Calculated properties

PbGe4Se2Te3 in Cm by r2SCAN -> mean atomic volume 27.6 Å³ per atom
Rh2Pt in P-3m1, substitutional Al on the Pt site (Al_{Pt}), sublattice concentration 1/9 by HSE06 -> energy of substitution -3.04 eV
Hf2NiSi2 in P4/mbm, (100) surface, 12.3 Å film by PBEsol -> calculated Eg 0.00 eV
Ta13Mo3 in Amm2, neutral Mo-site vacancy (V_{Mo}) (next to 1 Mo and 7 Ta), 32-atom cell, Ta-rich growth conditions by r2SCAN -> energy of formation 3.09 eV